Computed values

Task: estimate the SOGGA result for In3PAsSb in #6 (-1.2% uniaxial strain along [100]) (remark: doubtful).
Answer: extinction coefficient at 589 nm 1.540

Task: estimate the MN15-L result for Li4CdN2 in #12 (-2.4% biaxial strain in the (0001) plane) (remark: doubtful).
Answer: extinction coefficient at 589 nm 0.426

Task: estimate the HSE06 result for Ag4C4N4Te3S in #6 (+3% biaxial strain in the (001) plane) (remark: doubtful).
Answer: extinction coefficient at 589 nm 0.000

Task: estimate the PBEsol result for In5GaAs3Sb3 in #25 (+0.75% biaxial strain in the (100) plane) (remark: doubtful).
Answer: extinction coefficient at 589 nm 1.657

Q: What does PBEsol give for Cd3MnS3Se in P4/mmm (remark: not the ground state; doubtful)?
A: The extinction coefficient at 589 nm is 0.499.

Q: What does LAK give for In2AlN2As in #156?
A: The extinction coefficient at 589 nm is 2.091 and the extinction coefficient at 193 nm is 1.617.

Q: What does DD-r2SCANH give for Xe in Fmmm?
A: The extinction coefficient at 589 nm is 0.000.

Q: What does r²SCAN give for W3Pb in #223 (remark: doubtful: two programs disagree under PBEsol)?
A: The extinction coefficient at 589 nm is 3.106.

Q: What does HSE06 give for Sr4Al2Ge2AsP in Pm (remark: doubtful)?
A: The extinction coefficient at 589 nm is 1.144.

Task: estimate the HSE06 result for AgSnTlS3 in #63 (-1.6% biaxial strain in the (001) plane) (remark: doubtful).
Answer: extinction coefficient at 589 nm 0.358

Task: estimate the mBEEF result for AlBiSe in #62 (on the lattice of AlBiTe) (remark: doubtful).
Answer: extinction coefficient at 589 nm 0.654

Q: What does mTASK give for Mg2GeO4 in C2/m (on the lattice of Mg2SnO4)?
A: The extinction coefficient at 589 nm is 0.000.

Task: estimate the r²SCAN result for HfTaGe in #129 (remark: doubtful: two programs disagree under PBEsol).
Answer: extinction coefficient at 589 nm 2.950

Task: estimate the PBEsol result for rubidium hexafluoroiridate(V) (RbIrF6) in #166.
Answer: extinction coefficient at 589 nm 0.001

Q: What does r2SCAN+rVV10 give for TiSe5 in #63 (+2.4% biaxial strain in the (010) plane) (remark: doubtful)?
A: The extinction coefficient at 589 nm is 2.382.

Q: What does DD-PBE0 give for carbon dioxide (CO2) in #166 (at 1.5 GPa)?
A: The extinction coefficient at 589 nm is 0.000 and the extinction coefficient at 193 nm is 0.000.

Task: estimate the r²SCAN result for SrBi2O6 in P-31m (+3% uniaxial strain along [11-20]) (remark: doubtful: two programs disagree under PBEsol).
Answer: extinction coefficient at 589 nm 0.113

Task: estimate the PBEsol result for HfCoC2 in P4/nmm (remark: doubtful: two programs disagree under PBEsol).
Answer: extinction coefficient at 589 nm 2.836 and extinction coefficient at 193 nm 2.135

Task: estimate the HSE06 result for orthorhombic GeS in Pnma (remark: doubtful).
Answer: extinction coefficient at 589 nm 0.025